Simulation summary

Calculations on the band of the Al-O stretch of OH bonded to two Al (mixed with the motion of the slab's own bonds; one mode per cell) at the reacting site after the step O-HfCl3* + H2O → O-HfCl2(OH)* + HCl (earlier: HfCl4 binds at O-H and loses Cl as HCl) on surface-hydroxylated α-Al<sub>2</sub>O<sub>3</sub>(0001) with bridge-bonded OH at an areal density of 15.3 nm⁻² (A<sub>cell</sub> = 1.4 nm²) with PBEsol (remark: not checked against measurements; the product may have lower forms; less sure, as it couples to atoms that were held; rough, from few k-points) yield an integrated IR absorption intensity per cell, summed over both in-plane polarisations of 310 km/mol.

With r2SCAN on HSE06 geometries, we obtain for a complex of C at an interstitial site and substitutional C in Si (charge 0, spin 1, about D2d symmetry, nucleus: Si with 4 Si at 2.35 to 2.36 Å, 7.22 Å from the atom with the most spin, mean of 8 alike) a Voronoi atomic spin population ρ of 0.008 electrons.

Calculations on the asymmetric 41.0° grain boundary (1 -11 7)/(3 -3 1) (Σ57) in bcc Mo with RPBE (remark: not checked against measurements) yield an E<sub>GB</sub> of 2.05 J/m2.

Calculations on substitutional W on the Al site at the Σ5 (210)[001] symmetric tilt grain boundary in L1₂-ordered Al<sub>3</sub>Sc (solute concentration at the boundary of 1 atom/1.12 nm²) with PBEsol (remark: not checked against measurements) yield a Rice-Wang change in work of separation per solute atom, solute at its most stable site on either fracture surface (negative if embrittling) of 0.51 eV.

Calculations on a Zn atom (bonded to 4 O; 3.24 Å from the defect) at an O vacancy (charge 0; the missing O was bonded to 1 In, 1 Ga and 1 Zn; nearest metals Zn at 1.7 Å, In at 2.0 Å, Ga at 2.6 Å, Zn at 3.2 Å and Ga at 3.6 Å) in a-In–Ga–Zn–O with cation ratio In:Ga:Zn = 1:3:2 with r2SCAN (remark: not checked against measurements; a learned potential made the glass; with the core hole its sign may differ) yield an initial-state chemical shift of the Zn 1s binding energy from its mean in the defect-free film of -0.16 eV and an initial-state Zn 1s core-level binding energy shift relative to the same atom in the defect-free structure of -0.05 eV.

With PBEsol, we obtain for an isolated Mo adatom on Cu(111) with 25% Pb in the top layer (remark: the same calculation in r2SCAN+rVV10 missed its lab check on metal adatoms; the adatom is metastable, as it's lower once it enters or rearranges the surface; functionals disagree on its spin; the added element's arrangement is assumed) an adatom adsorption energy, E<sub>ads</sub> = E(slab+atom) − E(slab) − E(atom) of -3.486 eV.

Calculations on a single gas-phase pair of neutral Al and I atoms (b = 0 trajectory on the lowest electronic state found, as a function of relative translational energy) with scalar-relativistic CCSD(T) (remark: not checked against measurements; less sure, as one determinant describes the pair poorly) yield a minimum interatomic separation R<sub>min</sub> in a collision at 1000 eV of 0.549 angstrom.

Calculations on gaseous Ru(allyl)Br (name: (allyl)bromoruthenium) with ωB97X-D3(BJ) yield a zero-point energy of 1.949 eV.

With r2SCAN, we obtain for an In atom (neighbours O at 2.08, 2.11, 2.11, 2.24, 2.29 and 2.52 Å; nearest metal Ga at 3.18 Å; 2.52 Å from the defect) at interstitial H (charge +1; as a hydroxyl; nearest metals In at 2.5 Å, In at 2.6 Å, In at 2.7 Å, In at 2.9 Å and In at 3.1 Å) in amorphous In-Ga-Zn oxide (In:Ga:Zn = 10:1:1) (remark: not checked against measurements; a learned potential made the glass; includes a lasting rearrangement of the glass; without the cell's charged background, about 0.2 eV higher per unit of positive charge; with the core hole its sign may differ) an initial-state chemical shift of the In 1s binding energy from its mean in the defect-free film of 0.33 eV and an initial-state In 1s core-level binding energy shift relative to the same atom in the defect-free structure of 0.31 eV.

With HSE06//r2SCAN+rVV10, we obtain for the reaction HF(g) → HF(surface, split or whole) on hydroxylated low-quartz SiO<sub>2</sub>(0001) with 9.7 × 10^14 cm⁻² geminal silanols, after adsorbing 1.4 × 10^14 cm⁻² HF (A = 1.44 nm² per surface cell) (remark: not checked against measurements) a mean reaction energy between zero coverage and this coverage of -0.60 eV and an average ΔE of reaction over the coverage range from 0.7 per nm² to the present coverage of -0.60 eV.

With r2SCAN, we obtain for an O atom (bonded to 2 In and 1 Zn; 3.31 Å from the defect) at interstitial H (charge -1; as a hydroxyl; nearest metals Ga at 2.4 Å, In at 2.6 Å, In at 2.7 Å, Zn at 3.3 Å and In at 3.6 Å) in a-In–Ga–Zn–O with cation ratio In:Ga:Zn = 3:1:2 (remark: such values missed their lab check; a learned potential made the glass; it may ionize in a larger cell; metals trap two of the electrons, and in HSE06 such forms are almost never as stable as charge +1) a nuclear quadrupole coupling constant C_Q of ¹⁷O of 4.22 MHz and an EFG tensor asymmetry of 0.57.

Calculations on an In atom (bonded to 6 O at 2.08 to 2.45 Å) in amorphous InGaZnO<sub>4</sub> generated with a cooling rate of 270 K/ps (quenched, defect-free, sample ID 5) with r2SCAN (remark: such values missed their lab check, which had only other elements; a learned potential made the glass) yield a QCC C_Q for In-115 of -264 MHz and an EFG tensor asymmetry of 0.74.